Computed values

Within r2SCAN on HSE06 geometries, substitutional osmium on the aluminum site in AlN (charge 0, spin 1/2, about Cs symmetry, nucleus: Os with 4 N at 2.00 to 2.14 Å, part of the defect and with the most spin) is found to have an atomic spin population (Voronoi partitioning) of 0.623 electrons.
An O atom (bonded to 2 In and 1 Zn; 2.70 Å from the defect) at interstitial H (charge +1; as a hydroxyl; nearest metals Zn at 2.4 Å, In at 2.6 Å, In at 2.7 Å, In at 3.0 Å and In at 3.1 Å) in amorphous indium zinc oxide with an atomic In:Zn ratio of 5:1 was studied in HSE06 on r2SCAN geometries (remark: such values missed their lab check; a learned potential made the glass), where its ¹⁷O quadrupolar coupling constant C_Q equals 4.91 MHz.